PBE+U gives K₂FeGe₂O₆ (#20) an enthalpy of formation of -2.1 eV atom⁻¹.
DFT (LDA) gives AlIn₂GaAs₂Bi₂ (#25) (with the lattice vectors of AlIn₂GaAs₂Sb₂) (remark: doubtful) a near-Fermi-level density of states (DOS, window half-width ≈ 0.2 eV) of 0.021 states/eV per atom.
DFT (LDA) predicts that MoGeSi (#107) (-0.75% [001] uniaxial strain) has a computed VBM–CBM gap of 0.0 eV.
PET-OMat-S+D3(BJ) (machine-learned potential) gives Rb₃Sb (trirubidium antimonide) (#225) (pressurized to 2 GPa) (remark: without LO-TO splitting) a maximum zone-center phonon frequency (no LO-TO splitting) of 102 1/cm.